Computed values

Task: estimate the HSE06 hybrid DFT result for a neutral La-on-Na antisite defect (site 1 of 2) in KNa2LaCl6 [R3] (30-atom cell, from the pure elements) (remark: doubtful: it includes the strain energy of another functional's geometry).
Answer: E_f 1.4 eV

Task: estimate the DFT (PBEsol) result for a neutral Ga vacancy defect (8-fold site) in Ru3PtGa4 [R-3m] (32-atom cell, from the pure elements) (remark: doubtful).
Answer: E_f 2.7 eV

Task: estimate the HSE06 hybrid DFT result for a neutral Zr vacancy defect in ZrTa3Nb4 [P4/mmm] (32-atom cell, from the pure elements) (remark: doubtful: it includes the strain energy of another functional's geometry).
Answer: E_f 1.6 eV

Task: estimate the PET-OMat-S (machine-learned potential) result for a neutral Te-on-Se antisite defect (site 1 of 3) in ordered PtS0.8Se0.6Te0.6 [P3m1] (45-atom cell, from the pure elements) (remark: doubtful: it includes the strain energy of another functional's geometry).
Answer: E_f 0.3 eV

Task: estimate the HSE06 hybrid DFT result for a neutral Se vacancy (next to 4 Zn) in HgZn3S3Se [R3m] (48-atom cell, from the pure elements).
Answer: E_f 3.9 eV

Task: estimate the DFT (PBEsol) result for a neutral C interstitial in LaPd2GaGe [P4/nmm] (30-atom cell, from the pure elements).
Answer: E_f 2.4 eV

Q: What does HSE06 hybrid DFT give for the neutral O interstitial in Sc2PdCu [Fm-3m] (32-atom cell, from the pure elements) (remark: doubtful: it includes the strain energy of another functional's geometry)?
A: The E_f is -3.7 eV.

Q: What does HSE06 hybrid DFT give for a neutral Pb vacancy defect (site 4 of 4) in Pb7HgTe8 [Pmmm] (32-atom cell, from the pure elements) (remark: doubtful: it includes the strain energy of another functional's geometry)?
A: The E_f is 2.4 eV.

Task: estimate the MS1 result for a neutral Co-on-Nb antisite defect in NbCo4Cu [F-43m] (24-atom cell, from the pure elements) (remark: doubtful: it includes the strain energy of another functional's geometry).
Answer: E_f 1.6 eV

Task: estimate the HSE06+D3(BJ) result for a neutral Te vacancy (site 2 of 3) in HfZr2Se3Te3 [P3m1] (36-atom cell, from the pure elements) (remark: doubtful: it includes the strain energy of another functional's geometry).
Answer: E_f 3.7 eV

Q: What does DFT (PBEsol) give for the neutral N interstitial in TaP [I41md] (36-atom cell, P-rich)?
A: The E_f is 1.4 eV.

Q: What does DFT (PBEsol) give for a neutral Fe vacancy defect (next to 8 Fe) in Fe11Co2Pt2Ni [Pmm2] (32-atom cell, from the pure elements)?
A: The E_f is 1.9 eV.